Simulation summary

| compound | system | method | remark | ⁶⁷Zn quadrupolar coupling constant C_Q [MHz] | EFG tensor asymmetry |
|---|---|---|---|---|---|
| reduced-density amorphous InGaZnO₄ (ρ = 4.75 g cm⁻³) | Zn atom (neighbours O at 1.89, 1.93 and 2.01 Å; H at 1.72 Å; nearest metal Ga at 2.90 Å; 1.72 Å from the defect) at interstitial H (charge -1; as H on metal; nearest metals Zn at 1.7 Å, In at 2.2 Å, In at 2.2 Å, Ga at 2.9 Å and In at 3.3 Å) | r²SCAN | such values missed their lab check; a learned potential made the glass; usually not the lowest form at this charge; includes a lasting rearrangement of the glass | -18.2 | 0.49 |
| amorphous In-Zn oxide (In:Zn = 1:5) | Zn atom (bonded to 4 O at 1.87 to 2.08 Å), defect-free, quenched sample 1 | r²SCAN | such values missed their lab check; a learned potential made the glass | 26.6 | 0.18 |